GaIn6Te6Se (#8), neutral gallium-on-tellurium antisite (Ga_{Te}) (site 1 of 6), supercell of 42 atoms by DFT (LDA) → density of states within about 0.4 eV of the Fermi energy 0.352 states/eV per atom
ScRu2CoGa4 (R-3m) by DFT (LDA) → density of states within about 0.4 eV of the Fermi energy 0.442 states/eV per atom
Mn2Fe5Co (R3m) by DFT-r2SCAN → density of states within about 0.4 eV of the Fermi energy 1.523 states/eV per atom
Al4NiRu3 (#139), neutral aluminum vacancy defect (Vac_{Al}), supercell of 32 atoms by HISS → density of states within about 0.4 eV of the Fermi energy 0.373 states/eV per atom
ZnZr5 (#123) by DFT-HSE06 → density of states within about 0.4 eV of the Fermi energy 0.948 states/eV per atom, G_H 42.36 GPa, modulus of elasticity (Hill average) 110.4 GPa, second-order elastic constant C11 150.2 GPa, second-order elastic constant C12 52.40 GPa, second-order elastic constant C13 80.30 GPa
PtCo2V (#166), neutral platinum vacancy defect (Va_{Pt}), supercell of 36 atoms by DFT-PBEsol (remark: doubtful) → density of states within about 0.4 eV of the Fermi energy 0.800 states/eV per atom, spin polarisation of the electronic states near the Fermi level -29.60 %, M_tot per cell 8.098 μB, maximum local spin moment 0.847 μB
Mo3Ti2Si4 (#14), arsenic replacing silicon (As_{Si}) (next to 4 Mo, 1 Si and 4 Ti), 1 out of 16 by vdW-DF2 → density of states within about 0.4 eV of the Fermi energy 0.749 states/eV per atom
Ni2CsF6 (#141) by DFT-r2SCAN → density of states within about 0.4 eV of the Fermi energy 0.249 states/eV per atom, spin polarisation of the electronic states near the Fermi level 51.33 %, maximum local spin moment 1.378 μB
TaW4Ge2Si8 (I4/mmm), As substituting for Ge, 25% As by DFT-r2SCAN → density of states within about 0.4 eV of the Fermi energy 0.178 states/eV per atom
SnAsTe3 (#2), bismuth replacing tellurium (Bi_{Te}) (4-fold site), 1 out of 18 by DFT-PBEsol → density of states within about 0.4 eV of the Fermi energy 0.337 states/eV per atom
Au2Ni7 (#162), neutral nickel-on-gold antisite (Ni_{Au}), supercell of 27 atoms by DFT (LDA) → density of states within about 0.4 eV of the Fermi energy 1.637 states/eV per atom, spin polarisation of the electronic states near the Fermi level -59.52 %, M_tot per cell 12.87 μB, maximum local spin moment 0.648 μB
L10 CuAu by r2SCAN+rVV10 → density of states within about 0.4 eV of the Fermi energy 0.262 states/eV per atom
Ni2TaTiSi2 (#38), neutral silicon vacancy defect (Vac_{Si}) (10-fold site), supercell of 24 atoms by HSEsol → density of states within about 0.4 eV of the Fermi energy 0.446 states/eV per atom
Rh3Hf2Y (#123), neutral yttrium vacancy defect (Vac_{Y}), supercell of 24 atoms by DFT-HSE06 → density of states within about 0.4 eV of the Fermi energy 0.478 states/eV per atom
Zr5Ti5Ge6 (Amm2), Al substituting for Ge (site 1 of 4), 1 in 12 by DFT-HSE06 → density of states within about 0.4 eV of the Fermi energy 0.403 states/eV per atom
V3Co (Pm-3n), Fe substituting for V, 1 in 24 by DFT (LDA) (remark: doubtful: the average over energy may be far from the value at the Fermi level itself, and can even change the other way) → density of states within about 0.4 eV of the Fermi energy 1.166 states/eV per atom
Ni7Sc (#187), neutral nickel vacancy defect (Vac_{Ni}) (site 1 of 3), supercell of 24 atoms by DFT-PBEsol → density of states within about 0.4 eV of the Fermi energy 1.319 states/eV per atom, spin polarisation of the electronic states near the Fermi level -39.15 %, M_tot per cell 7.061 μB, maximum local spin moment 0.446 μB
Ni4RhNb (#216), chromium replacing niobium (Cr_{Nb}), 1 out of 4 by DFT-PBEsol → density of states within about 0.4 eV of the Fermi energy 1.279 states/eV per atom, spin polarisation of the electronic states near the Fermi level 9.66 %, M_tot per cell 0.577 μB, maximum local spin moment 1.859 μB
InZn3Co4Ir4Hf4 (#215) by DFT-PBEsol → density of states within about 0.4 eV of the Fermi energy 0.438 states/eV per atom, spin polarisation of the electronic states near the Fermi level 20.51 %, maximum local spin moment 0.389 μB
Ni6Ge2Si (#189), platinum replacing nickel (Pt_{Ni}) (13-fold site), 1 out of 18 by vdW-DF3-opt2 → density of states within about 0.4 eV of the Fermi energy 0.347 states/eV per atom
CuRu5W2 (#38) by DFT-HSE06 → density of states within about 0.4 eV of the Fermi energy 0.531 states/eV per atom
Sc5SbBi4 (Immm), neutral Bi interstitial, 30-atom cell by r2SCAN+SOC → density of states within about 0.4 eV of the Fermi energy 0.279 states/eV per atom
Y8NSe3S3 (R-3m), neutral Y vacancy (5-fold site), 30-atom cell by DFT-r2SCAN → density of states within about 0.4 eV of the Fermi energy 0.391 states/eV per atom
fluorite-type Al2Pt (#225), cobalt replacing platinum (Co_{Pt}), 1 out of 8 by DFT-PBEsol → density of states within about 0.4 eV of the Fermi energy 0.429 states/eV per atom
ZnRhSr2 (#160) by DFT-HSE06 → density of states within about 0.4 eV of the Fermi energy 0.514 states/eV per atom
MnCu2AgSe4 (#121), lead replacing silver (Pb_{Ag}), 1 out of 4 by DFT-PBEsol → density of states within about 0.4 eV of the Fermi energy 0.484 states/eV per atom, spin polarisation of the electronic states near the Fermi level 49.09 %, M_tot per cell 9.652 μB, maximum local spin moment 3.006 μB
Bi3Ga3Sc10 (#189) by DFT-HSE06 → density of states within about 0.4 eV of the Fermi energy 0.492 states/eV per atom
GaPtPd5La2 (#8) by DFT-r2SCAN → density of states within about 0.4 eV of the Fermi energy 0.355 states/eV per atom, mixing energy relative to La2Pt6Ga and La2Pd6Ga in the C2/m structure -8.907 meV/atom
Al4NiLa2Ge2 (#139), strontium replacing lanthanum (Sr_{La}), 1 out of 8 by r2SCAN+rVV10 → density of states within about 0.4 eV of the Fermi energy 0.422 states/eV per atom
CrMoW2C4 (#189) by DFT-HSE06 → density of states within about 0.4 eV of the Fermi energy 0.249 states/eV per atom
Nb2FeGa3 (P63/mmc) by DFT (LDA) → density of states within about 0.4 eV of the Fermi energy 0.707 states/eV per atom, spin polarisation of the electronic states near the Fermi level -1.96 %, maximum local spin moment 0.355 μB
Nb2Ti3C4 (#12) by DFT-r2SCAN → density of states within about 0.4 eV of the Fermi energy 0.339 states/eV per atom